First-principles data

LaAuGe2 [R-3m, rhombohedral]
functional: LDA
density of electronic states g(E) within roughly 0.2 eV on either side of the Fermi level: 0.236 states/eV per atom
average Fermi velocity: 5.523 10⁵ m/s